DFT results

When ordered Cd0.4Zn0.6O (space group Imm2) (in the Mg2Zn3O5 lattice) is calculated with GGA-PBE, the ⟨dNN⟩ is 1.956 angstrom and the ⟨dNN⟩ (Cd site, 4-fold coordination) is 2.131 angstrom.